crystal	symmetry	case	method	effective mass of electrons [m₀]
Be2Zn3S5	R3m, no. 160	P = 2.5 GPa	GGA-PBEsol	0.41